compound  symmetry  system  theory  remark  density of states within about 0.4 eV of the Fermi level [states/eV per atom]
intermetallic MgNbPt2  P4/mmm  neutral antisite Nb on the Mg sublattice, 32-atom cell  DFT-HSE06  -  0.414
intermetallic Nb2CuAl3  P6_3/mmc  -  DFT (LDA)  -  0.380
2Ha-TaSe2  -  substitutional N on the Se site, 1 in 16  DFT (LDA)  doubtful: the cells may differ in a second way, such as a distortion that only some of them made, so their differences needn't come from the stated change  0.635
intermetallic Mg3Al13  Amm2  -  HSE12  -  0.295
intermetallic Sr2PtAl  R3m  neutral vacancy on the Pt sublattice, 28-atom cell  DFT-r2SCAN  -  0.790
intermetallic PdAu9Ag2  P4/mmm  substitutional Pt on the Au site (site 3 of 4), 1 in 36  DFT-PBEsol  -  0.301
niobium gallium carbide Nb3GaC  Cmcm  neutral vacancy on the Nb sublattice (15-fold site), 30-atom cell  DFT-r2SCAN  -  0.474
ordered NbW0.5Mo1.5  Cmmm  neutral antisite Nb on the W sublattice, 36-atom cell  DFT-r2SCAN  -  0.530